Computed values

compound & space group & case & theory & remark & result & experiment \\
\hline
RbSnF3 & No. 186 & - & r²SCAN & - & theoretical density 3.11 g/cm^3; decomposition energy (negative if stable) 93 meV atom⁻¹; cohesive energy 3.94 eV per atom & - \\
bismuth orthoborate (BiBO3) & No. 167 & - & HSE06+D3 & - & calculated electronic band gap 3.74 eV & - \\
NbNCl & No. 11 & - & r2SCAN+rVV10 & - & V/N 17.4 Å³ per atom & - \\
Cs2CaCdH6 & No. 225 & - & PBE0 & - & V/N 17.6 Å³ per atom & - \\
K3NaVBr6 & No. 166 & - & r2SCAN+U & - & theoretical density 2.98 g/cm^3; decomposition energy (negative if stable) 41 meV atom⁻¹ & - \\
hexagonal Y2Ni17 & - & - & r²SCAN & - & V/N 12.2 Å³ per atom & - \\
beta-V2O(PO4) & No. 141 & - & r²SCAN & - & V/N 11.2 Å³ per atom & - \\
Ba3BiO3Br3 & No. 62 & - & r2SCAN+rVV10 & - & E_form -2.50 eV per atom & - \\
Li5Mn4O10 & No. 1 & - & r2SCAN+U & - & maximum local magnetic moment 3.28 Bohr magnetons; μ_0M_s 0.00 T; magnetic energy difference ΔE = E_other − EFM (lowest-energy other order) -8 meV per magnetic atom & - \\
ScWIr2B2 & No. 189 & - & r²SCAN & - & G-modulus 160.9 GPa; tensile modulus 406 GPa & - \\
Ir2B3 & No. 194 & NSP calculation & r²SCAN & - & G-modulus 110 GPa; tensile modulus 295 GPa & - \\
La4Co4O11 & No. 6 & - & r²SCAN & - & theoretical density 7.09 g/cm^3; decomposition energy (negative if stable) 55 meV atom⁻¹; cohesive energy 5.98 eV per atom & - \\
Cd2ClF3 & No. 63 & - & HSE & - & total magnetic moment per atom 0.00 μ_B/atom & - \\
TaSeS & No. 164 & - & r2SCAN+rVV10 & the magnetic order is undecided & maximum local magnetic moment 0.34 Bohr magnetons; μ_0M_s 0.14 T; absolute DOS spin polarization at EF 42 %; magnetic energy difference ΔE = E_other − EFM (lowest-energy other order) 0.0 meV per magnetic atom & - \\
La3Mg & No. 123 & - & GGA-PBE & - & theoretical density 5.36 g/cm^3; decomposition energy (negative if stable) 12 meV atom⁻¹; cohesive energy 3.60 eV per atom; DOS at the Fermi level 1.35 per eV per atom & - \\
MnB & Pm-3m & - & GGA-PBE & - & maximum local magnetic moment 0.96 Bohr magnetons; μ_0M_s 0.71 T; absolute DOS spin polarization at EF 7 %; magnetic energy difference ΔE = E_other − EFM (lowest-energy other order) 8 meV per magnetic atom & MnB (Pnma): saturation moment per atom 0.96 μB (0 K) \\